First-principles data

Task: estimate the PBEsol result for Co6AgRu2Al6 [Fmmm].
Answer: formation energy -0.35 eV per atom

Q: What does r2SCAN+D3(BJ) give for Se3TeZr2 [C2/m, monoclinic]?
A: The formation energy is -1.44 eV per atom.

Q: What does r2SCAN give for Al3As2Sb [P-3m1, trigonal] (P-3m1 order with 17% unlike pairs)?
A: The formation energy is -0.16 eV per atom.

Q: What does r2SCAN give for Au4B [R-3m]?
A: The formation energy is 0.28 eV per atom.

Q: What does r2SCAN give for N2SeU2 [P-3m1, trigonal]?
A: The formation energy is -1.81 eV per atom.

Task: estimate the vdW-DF-cx result for As5P3 [P1, triclinic] (P1 order with 75% unlike pairs) (remark: doubtful: it includes the strain energy of another functional's geometry).
Answer: formation energy 0.07 eV per atom

Q: What does PBEsol give for AlRu3SbY [P-6m2, hexagonal]?
A: The formation energy is -0.28 eV per atom.

Q: What does PBEsol give for dimolybdenum phosphide (Mo2P) [I4/mcm, tetragonal]?
A: The formation energy is -0.41 eV per atom.